DFT results

When the reaction Si2H6* → 2 SiH3* on Si-terminated CoSi2(111) precovered with 6.3 CH2CHCH2 per nm² (1.12 nm² cell) is calculated with r²SCAN+rVV10//rev-vdW-DF2 (remark: the same calculation in rev-vdW-DF2 missed its lab check on clean surfaces' barriers; the surface itself rearranges; the layer rearranges into a higher form than its reference, and a lower one may exist; the search may have missed a lower arrangement of the layer; no saddle, and the path may rise further), the energy of the proposed path's top above the separately adsorbed products is 1.99 eV.